formula	case	method	remark	result
amorphous ZrO₂ film between (111)-oriented platinum electrodes	O atom (bonded to 3 Zr at 2.15 to 2.46 Å and 1 Pt at 2.16 Å; 2.2 Å into the amorphous ZrO2 from the electrode's outer plane) in a stack	LAK ΔSCF on r2SCAN geometries	atoms' shifts narrowly missed their lab check; one small model of the interface; the oxide's binding energies are probably too high	Fermi-level-referenced O 1s binding energy (calibrated with one measured line) 529.44 eV
bare monoclinic HfO2(-111)	O atom (bonded to H and C, and to Hf of the surface; donating an H bond to O) of intact adsorbed EtCOOH, coverage 0.76 per nm²	r2SCAN ΔSCF on r2SCAN+rVV10 geometries	its lab check passed, but had no case like this; at best metastable, as a reacted form is lower; a bond of the surface opens	O 1s core-level binding energy (CLBE, from the surface's pre-adsorption vacuum level, aligned to one measured peak) 537.71 eV; O 1s binding energy shift relative to the substrate peak 2.22 eV; O 1s core-level shift excluding final-state screening, relative to the same line of the substrate 1.19 eV; final-state (screening) contribution to the O 1s binding energy shift from the substrate line 1.03 eV
hydroxylated wurtzite ZnO(0001), with 5.6 bridging OH per nm²	O atom (in C9H21O3Ti; bonded to C and Ti, and to Zn of the surface) of the adsorbed product of the step O-H* + Ti(OiPr)4 → O-Ti(OiPr)3* + iPrOH, coverage 0.92 per nm²	PBEsol ΔSCF on r2SCAN+rVV10 geometries	its lab check passed, but had no case like this; the slab has an unscreened polarization field; the slab's own field lowers the top's lines by roughly 0.2 eV against the substrate's; the product may have lower forms	O 1s core-level binding energy (CLBE, from the surface's pre-adsorption vacuum level, aligned to one measured peak) 534.20 eV; O 1s binding energy shift relative to the substrate peak 0.68 eV
surface-hydroxylated m-ZrO₂(1̄11) (4.5 OH_br/nm²)	surface O atom (bonded to Zr, and to S of the adsorbate; accepting an H bond from Cl; 0.4 Å above the adsorbate-free surface's top heavy atom) beside reacted SOCl2 (split into OS (on O and Zr), HCl (with H from the slab, on Zr) and Cl (on Zr)), areal coverage of 0.75 per square nanometer	PBEsol ΔSCF on r2SCAN+rVV10 geometries	its lab check passed, but had no case like this; other products may be lower	O 1s core-level binding energy (CLBE, from the surface's pre-adsorption vacuum level, aligned to one measured peak) 536.68 eV; O 1s binding energy shift relative to the substrate peak 1.85 eV
bare h-La₂O₃(0001)	surface O atom (bonded to O and 3 La; 2.3 Å below the adsorbate-free surface's top heavy atom; one of 2 alike) beside reacted H2O2 (split into 2 × OH (on La)), areal coverage of 0.83 per square nanometer	r2SCAN ΔSCF on r2SCAN+rVV10 geometries	its lab check passed, but had no case like this; other products may be lower; a little less sure, as it converged slowly	O 1s core-level binding energy (CLBE, from the surface's pre-adsorption vacuum level, aligned to one measured peak) 536.09 eV
hydroxylated (0001) surface of α-Al₂O₃ with a bridging OH density of 15.3 nm⁻²	surface O atom (bonded to H and 2 Al, and to Al of the adsorbate; donating 2 H bonds to O; 0.1 Å above the adsorbate-free surface's top heavy atom) beside intact adsorbed AlH3(NEtMe2), areal coverage of 0.73 per square nanometer	HSE06 ΔSCF on r2SCAN+rVV10 geometries	its lab check passed, but had no case like this	O 1s core-level binding energy (CLBE, from the surface's pre-adsorption vacuum level, aligned to one measured peak) 536.08 eV; O 1s binding energy shift relative to the substrate peak 1.93 eV
amorphous InGaZnO₄ bearing 6.9 OH groups per square nanometer	surface O atom (bonded to Zn and 2 Ga, and to Hf of the adsorbate; 0.6 Å below the adsorbate-free surface's top heavy atom) beside the adsorbed product of the step O-H* + O-Hf(NEtMe)3* → (O)2Hf(NEtMe)2* + HNEtMe (earlier: Hf(NEtMe)4 binds at O-H and loses NEtMe as HNEtMe), areal coverage of 0.86 per square nanometer	HSE06 ΔSCF on r2SCAN+rVV10 geometries	its lab check passed, but had no case like this; one small patch, and a learned potential made the glass; the surface is metastable, as it has a lower form; the product may have lower forms	O 1s core-level binding energy (CLBE, from the surface's pre-adsorption vacuum level, aligned to one measured peak) 535.56 eV; O 1s binding energy shift relative to the substrate peak 1.03 eV
adsorbate-free Rh(111)	O atom (in CO; bonded to C; O-C 1.15 Å) of reacted Cr(CO)6 (split into C4CrO4 (on Rh) and 2 × CO (on Rh)), areal coverage of 1.01 per square nanometer	r2SCAN ΔSCF on r2SCAN+rVV10 geometries	its lab check passed, but had no case like this; other products may be lower	O 1s core-level binding energy relative to EF (calibrated against one experimental peak) 532.01 eV
(101) surface of α-cristobalite SiO₂ with NH₂ at a coverage of 4.9 nm⁻²	O atom (bonded to N and Si of the surface) of reacted atomic O (turned into H2NO (with NH2 from the slab, on Si)), areal coverage of 0.61 per square nanometer	r2SCAN ΔSCF on r2SCAN+rVV10 geometries	its lab check passed, but had no case like this; one of several forms of this termination; the surface is metastable, as it has a lower form; other products may be lower	O 1s core-level binding energy (CLBE, from the surface's pre-adsorption vacuum level, aligned to one measured peak) 537.13 eV; O 1s binding energy shift relative to the substrate peak 0.78 eV; O 1s core-level shift excluding final-state screening, relative to the same line of the substrate 0.70 eV; final-state (screening) contribution to the O 1s binding energy shift from the substrate line 0.08 eV
Si0.5Ge0.5(100), with OH on each dimer's Si and H on its Ge, on alternate sides of the row	O atom (in C5H13AlO; bonded to C and Al, and to Si of the surface) of reacted AlMe2(OiPr) (turned into C5H14AlO2 (with OH from the slab, on Si)), coverage 0.82 per nm²	r2SCAN ΔSCF on r2SCAN+rVV10 geometries	its lab check passed, but had no case like this; one random arrangement of the alloy; other products may be lower	O 1s core-level binding energy (CLBE, from the surface's pre-adsorption vacuum level, aligned to one measured peak) 536.99 eV
Mo(110) slab with a p(2×1) array of O adatoms in threefold-coordinated hollows (½ monolayer)	surface O atom (bonded to 3 Mo, and to W of the adsorbate; 0.2 Å above the adsorbate-free surface's top heavy atom) beside intact adsorbed WCl5, areal coverage of 0.89 per square nanometer	RPBE ΔSCF on r2SCAN+rVV10 geometries	its lab check passed, but had no case like this; partly dissociated, with a bond stretched by over 18%; at best metastable, as a reacted form is lower; may include a change of magnetic state	O 1s core-level binding energy relative to EF (calibrated against one experimental peak) 531.07 eV
clean In₀.₅Ga₀.₅As(110)	O atom (bonded to O, and to As of the surface) of intact adsorbed O3, areal coverage of 0.69 per square nanometer	HSE06 ΔSCF on r2SCAN+rVV10 geometries	its lab check passed, but had no case like this; the alloy is an ordered stand-in; at best metastable, as a reacted form is lower; less sure, as electrons probably drifted into a level that the hole pulls down	O 1s core-level binding energy (CLBE, from the surface's pre-adsorption vacuum level, aligned to one measured peak) 536.68 eV
bare Pt(111)	O atom (in CO; bonded to C) of the adsorbed product of the step CCTBA → CO* + C11H10Co2O5* (CCTBA dissociates at its Co-C bond), coverage 0.94 per nm²	r2SCAN ΔSCF on r2SCAN+rVV10 geometries	its lab check passed, but had no case like this; the program warned about the relaxation's electronic state; the product may have lower forms	O 1s core-level binding energy relative to EF (calibrated against one experimental peak) 530.35 eV
orthorhombic Hf₀.₅Zr₀.₅O₂ sandwiched between two TiN(111) electrodes	added O atom (bonded to 4 Ti at 1.90 to 2.01 Å; 2.6 Å into the electrode from the electrode's outer plane that the polarization points towards) at interstitial O (2.6 Å into the electrode from the electrode's outer plane that the polarization points towards) in a stack	r2SCAN ΔSCF	atoms' shifts narrowly missed their lab check; one small model of the interface; a lower structure may be missing; the stack's own moments are left out	Fermi-level-referenced O 1s binding energy (calibrated with one measured line) 530.32 eV
bare bixbyite Y2O3(111)	surface O atom (bonded to H and 3 Y; 0.2 Å above the adsorbate-free surface's top heavy atom) beside reacted hexafluoroacetylacetone (enol) (split into C5HF6O2 (on Y) and H (on O)), coverage 0.52 per nm²	HSE06 ΔSCF on r2SCAN+rVV10 geometries	its lab check passed, but had no case like this; other products may be lower	O 1s core-level binding energy (CLBE, from the surface's pre-adsorption vacuum level, aligned to one measured peak) 536.51 eV; O 1s binding energy shift relative to the substrate peak 2.76 eV
OH/H-terminated AlN(101̄0) (one OH on each top-layer Al, one H on each top-layer N)	surface O atom (bonded to H and Al, and to In of the adsorbate; donating an H bond to O; level with the adsorbate-free surface's top heavy atom) beside the adsorbed product of the step O-H* + InMe3 → O-InMe2* + CH4, areal coverage of 1.08 per square nanometer	HSE06 ΔSCF on r2SCAN+rVV10 geometries	its lab check passed, but had no case like this; the surface is metastable, as it has a lower form; the product may have lower forms	O 1s core-level binding energy (CLBE, from the surface's pre-adsorption vacuum level, aligned to one measured peak) 536.96 eV
β-Si₃N₄(0001) slab terminated by 6.0 NH₂ and 6.0 NH per square nanometer of surface	O atom (bonded to C and Ti; accepting an H bond from N; one of 4 alike) of intact adsorbed Ti(OMe)4, areal coverage of 0.67 per square nanometer	r2SCAN ΔSCF on r2SCAN+rVV10 geometries	its lab check passed, but had no case like this	O 1s core-level binding energy (CLBE, from the surface's pre-adsorption vacuum level, aligned to one measured peak) 535.25 eV
H-terminated Ge(100)-(2×1) (one H per dimer atom)	O atom (in HO3Ru; bonded to Ru) of reacted RuO4 (split into GeHO3Ru (with GeH from the slab, on Ge) and O (on Ge)), areal coverage of 0.78 per square nanometer	PBEsol ΔSCF on r2SCAN+rVV10 geometries	its lab check passed, but had no case like this; other products may be lower; less sure, as electrons probably drifted into a level that the hole pulls down	O 1s core-level binding energy (CLBE, from the surface's pre-adsorption vacuum level, aligned to one measured peak) 535.24 eV
hydroxylated MgO(111), with 13.1 bridging OH per nm²	surface O atom (bonded to W of the adsorbate; accepting an H bond from O; 2.6 Å above the adsorbate-free surface's top heavy atom) beside reacted WF6 (split into F5OW (with O from the slab, with no bond to the surface) and F (on Mg)), coverage 1.09 per nm²	PBEsol ΔSCF on r2SCAN+rVV10 geometries	its lab check passed, but had no case like this; other products may be lower	O 1s core-level binding energy (CLBE, from the surface's pre-adsorption vacuum level, aligned to one measured peak) 534.30 eV; O 1s binding energy shift relative to the substrate peak 1.93 eV
hydroxylated bixbyite In₂O₃(111) surface with 3.4 bridging OH groups per nm²	surface O atom (bonded to 3 In, and to Al of the adsorbate; 0.4 Å below the adsorbate-free surface's top heavy atom) beside the adsorbed product of the step O-H* + AlCl3 → O-AlCl2* + HCl, areal coverage of 0.56 per square nanometer	HSE06 ΔSCF on r2SCAN+rVV10 geometries	its lab check passed, but had no case like this; the product may have lower forms	O 1s core-level binding energy (CLBE, from the surface's pre-adsorption vacuum level, aligned to one measured peak) 534.55 eV; O 1s binding energy shift relative to the substrate peak 0.72 eV
clean NiSi(010) slab (Miller indices referred to the Pnma cell with b shortest)	O atom (bonded to C and Si, and to Ni of the surface) of intact adsorbed Si(OEt)4, areal coverage of 0.44 per square nanometer	PBEsol ΔSCF on r2SCAN+rVV10 geometries	its lab check passed, but had no case like this; the thin slab distorts; the surface is metastable, as it has a lower form	O 1s core-level binding energy relative to EF (calibrated against one experimental peak) 533.40 eV
clean C54-TiSi₂(001) slab	O atom (bonded to C, and to Ti of the surface) of intact adsorbed COS, areal coverage of 0.64 per square nanometer	RPBE ΔSCF on r2SCAN+rVV10 geometries	its lab check passed, but had no case like this; the thin slab distorts; the surface is metastable, as it has a lower form; partly dissociated, with a bond stretched by over 18%	O 1s core-level binding energy relative to EF (calibrated against one experimental peak) 530.84 eV
adsorbate-free Ta(110)	O atom (bonded to 3 Ta of the surface; one of 3 alike) of reacted RuO4 (split into ORu (on Ta) and 3 × O (on Ta)), areal coverage of 0.81 per square nanometer	PBEsol ΔSCF on r2SCAN+rVV10 geometries	its lab check passed, but had no case like this; other products may be lower	O 1s core-level binding energy relative to EF (calibrated against one experimental peak) 530.76 eV
hydroxylated anatase TiO₂(001) at a terminal OH coverage of 4.7 nm⁻²	O atom (in C4H11O3Ti; bonded to H and Ti; accepting an H bond from O, donating an H bond to O) of the adsorbed product of the step O-Ti(OEt)3* + H2O → O-Ti(OH)(OEt)2* + EtOH (earlier: Ti(OEt)4 monomer binds at O-H and loses OEt as EtOH), areal coverage of 0.78 per square nanometer	r2SCAN ΔSCF on r2SCAN+rVV10 geometries	its lab check passed, but had no case like this; the real surface's full reconstruction is left out; the product may have lower forms	O 1s core-level binding energy (CLBE, from the surface's pre-adsorption vacuum level, aligned to one measured peak) 536.50 eV; O 1s binding energy shift relative to the substrate peak 0.85 eV; O 1s core-level shift excluding final-state screening, relative to the same line of the substrate -0.37 eV; final-state (screening) contribution to the O 1s binding energy shift from the substrate line 1.22 eV
adsorbate-free Ir(111)	O atom (in Cl2MoO; bonded to Mo, and to Ir of the surface) of the adsorbed product of the step MoO2Cl2 → MoOCl2* + O*, areal coverage of 0.98 per square nanometer	RPBE ΔSCF on r2SCAN+rVV10 geometries	its lab check passed, but had no case like this; the product may have lower forms	O 1s core-level binding energy relative to EF (calibrated against one experimental peak) 530.35 eV